Calculated properties

TM gives Sc3IrRh2Sn3 in P-62m (remark: doubtful: it includes the strain energy of another functional's geometry) a ΔHf of -0.87 eV atom⁻¹.
r2SCAN+D3(BJ) predicts that a substitutional Sb impurity at the S site (SbS) (site 5 of 10) in Mo2NbTa2S10 in P1 (substituted fraction x = 1/20) (remark: doubtful: a label or description may not fit the structure that was computed) has an average nearest-neighbor distance at the 3-coordinate dopant site of 2.895 Å.
GAM predicts that the (001) facet of InTiHf3 in Cmcm (thickness t = 8.7 Å) has a DOS within ~0.2 eV of EF of 1.166 states/eV per atom.
r2SCAN gives neutral interstitial Ni (Ni_i) in γ-Ni (27-atom simulation cell) a DOS within ~0.4 eV of EF of 1.185 states/eV per atom, a DOS spin polarization near EF of -73.90 %, a net spin magnetization integrated over the cell of 19.82 μB and a maximum local spin moment of 0.736 μB.